First-principles data

tetragonal Mn2IrRh2PtAl2 (I-4) was studied in PBEsol, where its formation energy per atom equals -0.62 eV per atom.
tetragonal ScIrRuB2 (I-4m2) was studied in r2SCAN+rVV10, where its formation energy per atom equals -0.64 eV per atom.
monoclinic NiPtOCl2 (C2/c) was studied in PBEsol, where its formation energy per atom equals -0.47 eV per atom.
Within r2SCAN, monoclinic InTe2 (C2/m) (remark: doubtful: it relaxed to a cell whose proportions differ from the given one's by over 8%) is found to have a formation energy per atom of -0.29 eV per atom.
Pb4SSeTe2 (C2) was studied in TPSS (remark: doubtful: it includes the strain energy of another functional's geometry), where its formation energy per atom equals -0.46 eV per atom.
Within HSE06, orthorhombic BaPdBi2 (Cmcm) is found to have a formation energy per atom of -0.81 eV per atom.
Within SevenNet-0 (machine-learned potential), rhombohedral CsDyO2 (R-3m) is found to have a formation energy per atom of -2.66 eV per atom.
Mg2LaNbO6 (C2/m) was studied in HSE06, where its formation energy per atom equals -2.91 eV per atom.
hexagonal HfMoS2Te2 (P-6m2) was studied in RPA@r2SCAN, where its formation energy per atom equals -0.68 eV per atom.
tetragonal AgIn2AsS2 (I-4m2) was studied in MS2, where its formation energy per atom equals -0.34 eV per atom.
orthorhombic SiPdGe (Pnma) was studied in r2SCAN-L (remark: doubtful: it includes the strain energy of another functional's geometry), where its formation energy per atom equals -0.06 eV per atom.
tetragonal Na2H4InO4Cl (P4/nmm) was studied in GAM, where its formation energy per atom equals -1.28 eV per atom.
Within PBEsol, Na3Ba2SrAsSb2 (Amm2) is found to have a formation energy per atom of -0.86 eV per atom.
Within r2SCAN+D4, CsRb3P2F10 (Pmm2) is found to have a formation energy per atom of -2.70 eV per atom.
wurtzite InSb (P63mc) was studied in r2SCAN, where its formation energy per atom equals -0.23 eV per atom. Experiment gives InSb (zincblende, F-43m) a formation enthalpy of -29.3 kJ/mol (298 K).
Within HSE06, orthorhombic BaSrHfS4 (Cmcm) is found to have a formation energy per atom of -2.07 eV per atom.
Within MS2, orthorhombic AgGaTeS (I212121) (remark: doubtful: it includes the strain energy of another functional's geometry) is found to have a formation energy per atom of -0.34 eV per atom.
tetragonal Pb4HgSTe4 (I4mm) was studied in PET-OMat-S (machine-learned potential), where its formation energy per atom equals -0.31 eV per atom.
tetragonal WPd6Ga (P4/mmm) was studied in TM (remark: doubtful: it includes the strain energy of another functional's geometry), where its formation energy per atom equals -0.26 eV per atom.
tetragonal Ni2P (I4/mcm) was studied in RPA@r2SCAN, where its formation energy per atom equals -0.17 eV per atom. Experiment gives Ni2P (P-62m) a formation enthalpy of -44 kcal/mol, or -0.636 eV/atom (298 K).
Within BLYP, trigonal Cu5Rh7 (P3m1) (remark: doubtful: it includes the strain energy of another functional's geometry) is found to have a formation energy per atom of 0.13 eV per atom.
Within LDA, rhombohedral TaNb5P6 (R3) (remark: doubtful: it includes the strain energy of another functional's geometry) is found to have a formation energy per atom of -0.16 eV per atom.
Ag2B2SSe3 (C2) (C2 order with 33% unlike pairs) was studied in PBEsol, where its formation energy per atom equals -0.12 eV per atom.
Within MS0, cubic Au3PO4 (P-43m) is found to have a formation energy per atom of -0.48 eV per atom.
Within r2SCAN, orthorhombic Rh3Co2 (Cmmm) (remark: doubtful) is found to have a formation energy per atom of 0.02 eV per atom.
Within SevenNet-0 (machine-learned potential), trigonal CaRh2O6 (P-31m) is found to have a formation energy per atom of -1.18 eV per atom.
trigonal KTlBiH (P3m1) was studied in r2SCAN, where its formation energy per atom equals -0.15 eV per atom.
hexagonal Zr3Zn4Si2 (P-62m) was studied in OFR2, where its formation energy per atom equals -0.49 eV per atom.
Sr3Ga2Se6 (I4/mmm) was studied in TM, where its formation energy per atom equals -1.30 eV per atom.
Within PET-OMat-S (machine-learned potential), TaVCo3Cu (R3m) is found to have a formation energy per atom of -0.04 eV per atom.
Within LDA, orthorhombic Sn2BiSbS5 (Cmc21) (remark: doubtful: it includes the strain energy of another functional's geometry) is found to have a formation energy per atom of -0.40 eV per atom.
Within r2SCAN, rhombohedral Lu6TeO12 (R-3) is found to have a formation energy per atom of -3.42 eV per atom.